Calculated properties

ωB97M-V//ωB97X-D3(BJ) predicts that the electron-induced heterolytic dissociation GaH(OH2) → GaH⁻ + H2O⁺ in the gas phase (remark: not checked against measurements) has a thermodynamic threshold (T = 0 K) of 12.68 eV.

ωB97M-V//ωB97X-D3(BJ) predicts that gas-phase negative ion formation via e⁻ + GeCl(NH2) → Ge(NH2)⁻ + Cl (remark: not checked against measurements) has a thermodynamic threshold (T = 0 K) of 4.04 eV.

B2GP-PLYP-D3(BJ)//ωB97X-D3(BJ) gives gas-phase negative ion formation via e⁻ + Si2HCl5 → SiHCl2SiCl2⁻ + Cl (parent molecule: pentachlorodisilane) (remark: not checked against measurements) a thermodynamic threshold (T = 0 K) of 1.62 eV.

B2GP-PLYP-D3(BJ)//ωB97X-D3(BJ) predicts that the gas-phase DI channel e⁻ + TaO(OH) → 2e⁻ + Ta(OH)⁺ + O (remark: not checked against measurements; a ground state's spin is unsure) has a thermodynamic threshold (T = 0 K) of 15.10 eV.

B2GP-PLYP-D3(BJ)//ωB97X-D3(BJ) gives the gas-phase dissociative electron attachment e⁻ + BiF3 → BiF2 + F⁻ (remark: not checked against measurements) a thermodynamic threshold (T = 0 K) of 1.03 eV.

r²SCAN-D4//ωB97X-D3(BJ) predicts that the gas-phase dissociative electron attachment e⁻ + WCl4Br → WCl3Br + Cl⁻ (remark: not checked against measurements) has a thermodynamic threshold (T = 0 K) of -0.67 eV.

PBE0-D3(BJ)//ωB97X-D3(BJ) predicts that the gas-phase dissociative ionization e⁻ + SnMe → Sn + CH3⁺ + 2 e⁻ (remark: not checked against measurements; an atom's spin-orbit lowering may be too small) has a thermodynamic threshold (T = 0 K) of 12.22 eV.

ωB97M-V//ωB97X-D3(BJ) gives the gas-phase dissociative electron attachment e⁻ + FeCp(OH) → FeCp⁻ + OH (remark: not checked against measurements) a thermodynamic threshold (T = 0 K) of 3.76 eV.

r²SCAN-D4//ωB97X-D3(BJ) gives the gas-phase ion-pair formation e⁻ + AlMe3(SMe2) → AlMe2(SMe2)⁺ + CH3⁻ + e⁻ (remark: not checked against measurements) a thermodynamic threshold (T = 0 K) of 8.43 eV.

r²SCAN-D4//ωB97X-D3(BJ) predicts that the gas-phase reaction e + HfO2 → HfO + O⁺ + 2e (remark: not checked against measurements) has a thermodynamic threshold (T = 0 K) of 19.70 eV.

ωB97M-V//ωB97X-D3(BJ) predicts that the gas-phase dissociative ionization e⁻ + ZrCpMe2 → ZrCpMe⁺ + CH3 + 2 e⁻ (remark: not checked against measurements) has a thermodynamic threshold (T = 0 K) of 8.77 eV.

CCSD(T)//ωB97X-D3(BJ) gives the gas-phase ion-pair dissociation e⁻ + SnO2 → SnO⁺ + O⁻ + e⁻ (remark: not checked against measurements) a thermodynamic threshold (T = 0 K) of 10.83 eV.

ωB97M-V//ωB97X-D3(BJ) gives the gas-phase dissociative electron attachment e⁻ + Al(EtCp)Me2 → Al(EtCp)Me⁻ (rearranged) + CH3 (remark: not checked against measurements) a thermodynamic threshold (T = 0 K) of 2.29 eV.

B2GP-PLYP-D3(BJ)//ωB97X-D3(BJ) predicts that e + MoBr(CO) → CO + MoBr+ + 2e (dissociative ionization, gas phase) (remark: not checked against measurements) has a thermodynamic threshold (T = 0 K) of 9.43 eV.

PBE0-D3(BJ)//ωB97X-D3(BJ) gives the gas-phase dissociative electron attachment e⁻ + SiHF → SiH⁻ + F (remark: not checked against measurements) a thermodynamic threshold (T = 0 K) of 4.61 eV.

B2GP-PLYP-D3(BJ)//ωB97X-D3(BJ) gives the gas-phase dissociative electron attachment e⁻ + SbH2(NEtMe) → SbH2⁻ + NEtMe (remark: not checked against measurements) a thermodynamic threshold (T = 0 K) of 0.78 eV.